Simulation summary

pristine (100) surface of TiN, reaction [C2F3O2]* + MoO2Cl2 → Cl* + [C2F3O2]MoO2Cl* at a full inhibitor layer of CF3COOH (bound by CF3COOH → C2O2F3* + ½ H2; 5.6 per nm²), less one molecule per cell,, 1.78 nm² supercell | r²SCAN+rVV10 (remark: an unconfirmed saddle) | q_B(reacting Ti, TS) from Bader charge analysis: 1.91 e | q_B(reacting O, TS) from Bader charge analysis: -1.24 e | q_B(reacting Mo, TS) from Bader charge analysis: 2.48 e | q_B(reacting Cl, TS) from Bader charge analysis: -0.61 e